First-principles data

Hf3Ta2N6 (P-3m1) | r2SCAN | volume 12.1 Å³/atom
rhombohedral La6WO12(0001) surface (R-3, No. 148), against: Si | band alignment (HSE06, as a correction to r²SCAN+rVV10) | barrier for electrons from silicon by HSE06 at the most stable face 2.50 eV | barrier for holes from silicon by HSE06 at the most stable face 0.93 eV | limiting barrier from silicon by HSE06 0.93 eV
Ag2CuPSe4 (I-4), neutral Cu vacancy | r2SCAN | change of the net moment by a vacancy 0.00 μB
orthorhombic gallium(I) chloride (Cmcm, No. 63) | HSE06 | computed least direct gap 2.36 eV | computed band gap with spin-orbit coupling 1.96 eV
orthorhombic BaMgTe2 (Pnma, No. 62) | r2SCAN | density 4.67 g/cm³ | energy above competing phases 33 meV/atom | cohesive energy 3.63 eV/atom
orthorhombic ZrRhGe2 (Pbam, No. 55) | r2SCAN | formation energy -0.75 eV/atom
orthorhombic FeCo2Si3 (Cmmm, No. 65), compare: mixture | PBEsol | volume in PBEsol 10.40 Å³ per atom | formation energy in PBEsol -0.548 eV per atom | largest moment on an atom in PBEsol 0.69 μB
rhombohedral Ga12Al11ReN24(10-10) surface (R3, No. 146) | r2SCAN | surface energy 2.08 J/m2
orthorhombic Sc6Hf2Zr(100) surface (Amm2, No. 38) | PBEsol | surface energy 1.52 J/m2
trigonal Co6ZnGa5 (P-3m1, No. 164) | r2SCAN | volume 11.7 Å³/atom
cubic In15BAs16 (I-43m, No. 217) | HSEsol | computed band gap 0.50 eV
orthorhombic indium orthophosphate (Pmn21, No. 31) | HSE06 | computed least direct gap 4.87 eV